Simulation summary

According to DFT (PBEsol), Ru self-diffusion along the coincidence interface of Ru(0001) with Al-terminated α-Al2O3(0001) (matched at 3:1 surface cells, rotated by 30°, Al2O3 strained by -1.6% and -1.6%) (remark: the same calculation in r2SCAN missed its lab check; an idealized interface; not relaxed in its magnetic state; the cell's two interfaces act on each other across the thin layer) has a migration barrier of the Ru vacancy (along [2-1-10]) of 2.40 eV and a migration barrier of the Ru vacancy (along [01-10]) of 2.40 eV.